{"compound": "FrFeF6", "space_group": "R-3m", "method": "r²SCAN", "remark": "doubtful: two programs disagree under PBEsol", "computed band-gap energy [eV]": 2.3}
{"compound": "B2 NiAl", "system": "shear strain of +1.5% between the [110] and [001] directions", "method": "MS-PBEl", "density of states within about 0.2 eV of the Fermi energy [states/eV per atom]": 0.413, "mean Fermi velocity ⟨vF⟩ [10⁵ m/s]": 7.039, "strain energy per atom [meV per atom]": 1.167, "shear stress component [GPa]": 2.105}
{"compound": "Ni2CuIn", "space_group": "Fm-3m", "method": "SCAN", "atomic volume [Å³/atom]": 13}
{"compound": "TaMoIr2", "space_group": "Cmmm", "method": "r²SCAN+SOC", "density of states within about 0.2 eV of the Fermi energy [states/eV per atom]": 0.708, "mean Fermi velocity ⟨vF⟩ [10⁵ m/s]": 5.333}